Calculated properties

Within BLYP, MgCaOS (Cm) (remark: doubtful: the cells may differ in a second way, such as a distortion that only some of them made, so their differences needn't come from the stated change) is found to have a calculated energy band gap of 2.86 eV.